Computed values

DFT-PBEsol gives Mn<sub>2</sub>Ir<sub>3</sub>Zn [P4/mmm, #123] (lattice parameters set to W<sub>2</sub>Ir<sub>3</sub>Zn values) a mean nearest-neighbour (NN) spacing of 2.643 Å and an avg. NN distance at the Mn site (12 neighbors) of 2.693 Å.

DFT-HSE06 predicts that MnNi<sub>5</sub>Ga<sub>6</sub> [Immm, #71] (biaxially strained by -1% in the (001) plane) (remark: not the ground state; doubtful: it relaxed to a cell whose proportions differ from the given one's by over 8%) has a calculated bandgap of 0.00 eV.

EAM (force field) predicts that AgCu2Al [Pm] (+2.4% uniaxial strain along [010], other dimensions held) has a strain energy per atom of 4.448 meV per atom and a σ (uniaxial, tension positive) of 3.946 GPa.

HSE06@PBE gives KNaTa2O6 [Amm2] (+1.5% biaxial strain in the (100) plane) a calculated bandgap of 4.14 eV.

HSE03 predicts that FeCuNi<sub>3</sub> [Imm2, #44] has a magnetic moment per atom of 1.08 μ_B/atom.

DFT-PBEsol gives Lu3RuGa2Zn3 [P-62m] a DOS within ~0.2 eV of E<sub>F</sub> of 0.849 states/eV per atom, a G<sub>Hill</sub> of 37.66 GPa, an aggregate Young's modulus Y (VRH) of 99.51 GPa, an elastic constant C<sub>11</sub> of 133.3 GPa, an elastic constant C<sub>12</sub> of 60.75 GPa and an elastic constant C<sub>13</sub> of 82.65 GPa.

PET-OMat-S+D3(BJ) (machine-learned potential) gives HgIn<sub>4</sub>As<sub>4</sub>Se [R3m, #160] (+0.75% shear, axes [0001] and [1-100]) a strain energy per atom of 0.078 meV per atom and a shear stress component of 0.131 GPa.

r²SCAN+D3(BJ) predicts that ScOCl [C2/m] has a density ρ of 2.975 g/cm3, a mean nearest-neighbour (NN) spacing of 2.279 Å, a lattice parameter a of 16.72 Å, a b lattice parameter of 3.701 Å, a c lattice constant of 6.969 Å and a β angle of the conventional unit cell of 93.63 °.

GLLB-SC predicts that C16H10HgN4O2 [P-1] (at 3 GPa) has a calculated bandgap of 2.49 eV.

r²SCAN+D3(BJ) gives C<sub>2</sub>I<sub>4</sub>O<sub>2</sub>Pt<sub>2</sub> [C2/c, #15] (biaxially strained by -2.25% in the (001) plane) an atomic volume of 28.4 Å^3/atom.

DFT-HSE06 gives Li<sub>8</sub>WSe<sub>3</sub>O<sub>16</sub> [P2, #3] an E<sub>f</sub> of -1.57 eV per atom.

TM predicts that Li<sub>2</sub>MgCl<sub>4</sub> [Cmmm, #65] (lattice parameters set to Li<sub>2</sub>MgBr<sub>4</sub> values) has a calculated lowest direct bandgap of 5.558 eV.

SevenNet-0 (machine-learned potential) gives PtAlNi [P3m1] a G<sub>Hill</sub> of 32.60 GPa, an aggregate Young's modulus Y (VRH) of 92.27 GPa, an elastic constant C<sub>11</sub> of 230.7 GPa, an elastic constant C<sub>12</sub> of 178.6 GPa, an elastic constant C<sub>13</sub> of 139.4 GPa and an elastic constant C<sub>33</sub> of 256.1 GPa.

MS-B86bl gives La3Ni2N6 [I4/mmm] a calculated bandgap of 0.00 eV.

DFT-PBEsol gives Nb2V3Fe [R-3m] (+1.6% biaxial strain in the (0001) plane) a DOS within ~0.2 eV of E<sub>F</sub> of 0.926 states/eV per atom, a strain energy per atom of 5.599 meV per atom and an average in-plane stress (σ<sub>xx</sub> + σ<sub>yy</sub>)/2 (tensile > 0) of 4.023 GPa.

SOGGA11 predicts that Ti<sub>8</sub>Ni [I4/mmm, #139] (12 GPa) has an atomic volume of 15.7 Å^3/atom.

rSCAN predicts that yttrium oxytelluride [I4/mmm, #139] (biaxially strained by +1% in the (110) plane) has a reciprocal of the direction-averaged inverse hole effective mass of 0.434 mₑ, a strain energy per atom of 1.963 meV per atom and an average in-plane stress (σ<sub>xx</sub> + σ<sub>yy</sub>)/2 (tensile > 0) of 1.725 GPa.

DFT-PBEsol predicts that a two-dimensional crystal of copper(II) chloride (-2.4% in-plane uniaxial strain perpendicular to the shortest lattice vector) has a highest spin moment of any atom of 0.471 μB, a strain energy per atom of 1.065 meV per atom and a uniaxial membrane stress (negative in compression) of -0.303 N/m.

MACE-MPA-0 (machine-learned potential) gives VCu<sub>5</sub> [Cmmm, #65] an E<sub>f</sub> of 0.13 eV per atom.

DFT-r2SCAN gives LaBi [P4/mmm] (remark: doubtful) a mean magnitude of the group velocity on the Fermi surface of 3.481 10⁵ m/s.

HSE06+D3(BJ) predicts that C<sub>2</sub>As<sub>2</sub>F<sub>12</sub>N<sub>2</sub>Te<sub>4</sub> [P2<sub>1</sub>/c, #14] (3 GPa) has a calculated lowest direct bandgap of 1.969 eV.

r²SCAN+D3(BJ) gives C<sub>4</sub>Br<sub>4</sub>S<sub>3</sub> [P-1, #2] an atomic volume of 22.9 Å^3/atom.

MS-PBEl predicts that Ba<sub>3</sub>SrNb<sub>2</sub>O<sub>9</sub> [P-3m1, #164] (+2.4% strain along [11-20], no Poisson relaxation) (remark: doubtful) has a reciprocal of the direction-averaged inverse hole effective mass of 1.890 mₑ.

LAK predicts that vacancy-ordered double perovskite Rb<sub>2</sub>SeBr<sub>6</sub> (+2.4% strain along [111], no Poisson relaxation) (remark: doubtful) has an average electron effective mass of 0.43 mₑ.